Computed values

Calculations on PrCrC4 (Cmmm) with PBE yield a mean atomic volume of 12.1 Å³ per atom.
With PBE, we obtain for 2H-InAs (+3% equibiaxial strain in (0001)) a lowest optical-branch frequency at the BZ center (negative for an imaginary mode) of 40.22 cm⁻¹.
Calculations on Ga1 In1 O3 (R32) with HSEsol yield a computed energy band gap of 3.24 eV. Measurements on Ga1 In1 O3 (β-Ga2O3 type, C2/m) find a band gap of 3.3 eV (approximate).
With r2SCAN, we obtain for a two-dimensional (2D) nanosheet of Cd1 F2 (biaxial in-plane strain ε = +1%) an average in-plane stress (tensile positive) of 0.605 N/m.